* o-Ni4B3, Al_i: r2SCAN meta-GGA (remark: with one B atom pushed out of its site, with the framework broken) single-atom aluminum binding energy in the host -2.01 eV
* YGe64 (P-43m), interstitial Al: r2SCAN meta-GGA (remark: with one Ge atom pushed out of its site, with the framework broken) single-atom aluminum binding energy in the host -1.53 eV
* SrGa4O7 (C2/c), Al_i: r2SCAN meta-GGA (remark: with one Ga atom pushed out of its site, may include the filling of a band, with the framework broken) single-atom aluminum binding energy in the host -0.17 eV
* H-type La2Si2O7 (P-1), interstitial Al: r2SCAN meta-GGA single-atom aluminum binding energy in the host -3.16 eV, insertion voltage V_ins (one Al atom added) -1.05 V, effective volume of one added aluminum atom 28.8 Å^3, Al-induced change in net cell magnetic moment (one atom added) 1 Bohr magnetons
* Mg2InSbN4 (Pmn21), Al_i: r2SCAN meta-GGA (remark: may include the filling of a band, with the framework broken) single-atom aluminum binding energy in the host -2.35 eV
* TiTa2C2 (C2/c), Al_i: r2SCAN meta-GGA single-atom aluminum binding energy in the host -3.66 eV, insertion voltage V_ins (one Al atom added) -1.22 V, effective volume of one added aluminum atom 15.7 Å^3, Al-induced change in net cell magnetic moment (one atom added) 0.00 Bohr magnetons
* rock-salt CdS (Fm-3m), Al_i: r2SCAN meta-GGA (remark: may include the filling of a band) single-atom aluminum binding energy in the host -1.15 eV, insertion voltage V_ins (one Al atom added) -0.38 V
* Al5Ge (Cmmm), interstitial Al: r2SCAN meta-GGA (remark: with one Ge atom pushed out of its site, with the framework broken) single-atom aluminum binding energy in the host -1.25 eV